Computed values

Formula  Space group  System  Functional  Remark  Energy difference ΔE with respect to the P-1 phase [meV per atom]
Al2SiO5  C2/c  -  DFT-r2SCAN  doubtful: it includes the strain energy of another functional's geometry  82.96
eta2-AlCu  -  relaxed from C2/m  EAM (force field)  -  0.00